Q: What does r2SCAN+rVV10 give for triclinic Ba4N4Zr (P-1)?
A: The D_calc is 5.80 g/cm3 and the atomization energy per atom is 4.86 eV/atom.

Task: estimate the r2SCAN+rVV10 result for orthorhombic GeSc3Te2 (Immm).
Answer: D_calc 5.38 g/cm3, decomposition energy ΔE_d (compound minus competing phases) 18 meV/atom, atomization energy per atom 4.88 eV/atom and N(E_F) 0.39 per eV per atom